First-principles data

crystal, space group, method, result
Pt4CuAgGa2, Cmmm, PET-OMat-S (machine-learned potential), Hill-averaged shear modulus GH 41.67 GPa; Young's modulus (Voigt–Reuss–Hill average) 115.9 GPa; max. Γ phonon freq. (computed cell) 207.8 cm^-1; Poisson's ratio (Hill) 0.391; polycrystalline P-wave velocity 3.931 km/s; S-wave velocity of the polycrystalline material 1.665 km/s
tetragonal ScPd₂Ag, P4/mmm, PET-OMat-S (machine-learned potential), Hill-averaged shear modulus GH 51.29 GPa; Young's modulus (Voigt–Reuss–Hill average) 135.6 GPa; C11 170.9 GPa; C12 95.17 GPa; C13 107.4 GPa; C33 179.0 GPa
tetragonal TiNb₅In₂, I4/mmm, PET-OMAD-S (machine-learned potential), Hill-averaged shear modulus GH 46.83 GPa; Young's modulus (Voigt–Reuss–Hill average) 125.8 GPa; C11 216.6 GPa; C12 76.44 GPa; C13 109.0 GPa; C33 182.8 GPa
cubic V₃SnN, Pm3̄m, PET-OMAD-S (machine-learned potential), Hill-averaged shear modulus GH 85.52 GPa; Young's modulus (Voigt–Reuss–Hill average) 224.5 GPa; C11 336.7 GPa; C12 131.1 GPa; C44 75.62 GPa; Poisson's ratio (Hill) 0.313
monoclinic Sc₂TiGeO₇, Cm, PBEsol, Hill-averaged shear modulus GH 48.96 GPa; Young's modulus (Voigt–Reuss–Hill average) 132.0 GPa; max. Γ phonon freq. (computed cell) 934.2 cm^-1; Poisson's ratio (Hill) 0.348; polycrystalline P-wave velocity 7.404 km/s; S-wave velocity of the polycrystalline material 3.575 km/s
Cs2Na2SIBr, I4mm, PBEsol, Hill-averaged shear modulus GH 6.34 GPa; Young's modulus (Voigt–Reuss–Hill average) 16.04 GPa; C11 33.13 GPa; C12 10.25 GPa; C13 2.35 GPa
HgZn4STe4, R3m, PBEsol, Hill-averaged shear modulus GH 20.83 GPa; Young's modulus (Voigt–Reuss–Hill average) 54.95 GPa; C11 79.65 GPa; C12 35.28 GPa; C13 32.42 GPa; C33 96.41 GPa
trigonal Y₃Sb₂S, P3̄m1, MACE-MPA-0 (machine-learned potential), Hill-averaged shear modulus GH 37.43 GPa; Young's modulus (Voigt–Reuss–Hill average) 93.88 GPa; C11 107.1 GPa; C12 34.74 GPa; C13 48.13 GPa; C33 96.39 GPa